DFT results

Pd4AuGaP [P4/mmm] | r²SCAN | V/N 15.2 Å³ per atom
MgSc2Zr3N6 [C2/m] | r²SCAN | V/N 11.6 Å³ per atom